{"compound": "Ba2ZnSb2(010)/Ba2HfS4(001) interface", "method": "r2SCAN+rVV10", "work per unit area to separate the interface into two free surfaces [J m⁻²]": 0.868, "closest atomic contact across the interface [Å]": 3.06, "dipole-induced potential shift at the interface [eV]": -0.0575}
{"compound": "ScAs(100)/BaO(100) interface, coincidence cell 2", "method": "r2SCAN+rVV10", "remark": "this method failed a lab check: work of separation", "work per unit area to separate the interface into two free surfaces [J m⁻²]": 0.706}
{"compound": "Ag(110)/TiCoSb(110) interface, coincidence cell 3", "method": "r2SCAN+rVV10", "remark": "this method failed a lab check: work of separation", "work per unit area to separate the interface into two free surfaces [J m⁻²]": 1.97}
{"compound": "GaSb(111)B/ZnGeO3(0001) interface, coincidence cell 2", "method": "r2SCAN+rVV10", "work per unit area to separate the interface into two free surfaces [J m⁻²]": 1.01, "closest atomic contact across the interface [Å]": 1.95, "dipole-induced potential shift at the interface [eV]": 0.623}
{"compound": "Hf(0001) on C-ended Ti3AlC(001) (antiperovskite structure)", "method": "r2SCAN+rVV10", "reversible work per unit area to separate the interface into two free surfaces [J m⁻²]": 3.80, "interfacial work of adhesion (bounded above by 2γ of the metal) [J m⁻²]": 3.80, "Young's contact angle [deg]": 41.1, "equilibrium interfacial distance d_0 [Å]": 2.12}
{"compound": "LiTa3O8(010)/rhombohedral Al2O3(01-12) interface", "method": "r2SCAN+rVV10", "work per unit area to separate the interface into two free surfaces [J m⁻²]": 2.31, "closest atomic contact across the interface [Å]": 1.86, "dipole-induced potential shift at the interface [eV]": 0.130}
{"compound": "Na(110)/Cu(111) interface, coincidence cell 2", "method": "r2SCAN+rVV10", "work per unit area to separate the interface into two free surfaces [J m⁻²]": 1.39, "closest atomic contact across the interface [Å]": 2.71, "V_CPD [eV]": -2.03}
{"compound": "Pm-3m BaNbO3(110) on Pnma TiSi(001)", "method": "r2SCAN+rVV10", "work per unit area to separate the interface into two free surfaces [J m⁻²]": 1.32, "closest atomic contact across the interface [Å]": 1.72, "V_CPD [eV]": -0.802}
{"compound": "Im-3m Mo(110) on P63/mmc Lu(10-11)", "method": "r2SCAN+rVV10", "work per unit area to separate the interface into two free surfaces [J m⁻²]": 3.63, "closest atomic contact across the interface [Å]": 2.77, "V_CPD [eV]": 1.24}
{"compound": "TmMg(100)/FeAl3Si2(001) interface", "method": "r2SCAN+rVV10", "work per unit area to separate the interface into two free surfaces [J m⁻²]": 3.15, "closest atomic contact across the interface [Å]": 2.65, "V_CPD [eV]": -1.18}
{"compound": "Ca2SnO4(101)/GaP(110) interface", "method": "r2SCAN+rVV10", "work per unit area to separate the interface into two free surfaces [J m⁻²]": 1.02, "closest atomic contact across the interface [Å]": 1.89, "dipole-induced potential shift at the interface [eV]": -1.57}
{"compound": "RbHgF3(110)/Si(110) interface", "method": "r2SCAN+rVV10", "work per unit area to separate the interface into two free surfaces [J m⁻²]": 2.73, "closest atomic contact across the interface [Å]": 1.64, "dipole-induced potential shift at the interface [eV]": 0.181}
{"compound": "Sb(0001)/CaAl4O7(110) interface, coincidence cell 2", "method": "r2SCAN+rVV10", "remark": "this method failed a lab check: work of separation", "work per unit area to separate the interface into two free surfaces [J m⁻²]": 0.649}
{"compound": "Ba5Sb4(001)/Te2SO7(010) interface", "method": "r2SCAN+rVV10", "work per unit area to separate the interface into two free surfaces [J m⁻²]": 0.698, "closest atomic contact across the interface [Å]": 2.68, "dipole-induced potential shift at the interface [eV]": -3.40}
{"compound": "WN(0001)/Bi2Te3(0001) interface", "method": "r2SCAN+rVV10", "remark": "this method failed a lab check: work of separation", "work per unit area to separate the interface into two free surfaces [J m⁻²]": 1.65}
{"compound": "MgSe2(110)/tetragonal HfO2(100) interface", "method": "r2SCAN+rVV10", "work per unit area to separate the interface into two free surfaces [J m⁻²]": 1.07, "closest atomic contact across the interface [Å]": 1.98, "dipole-induced potential shift at the interface [eV]": 1.63}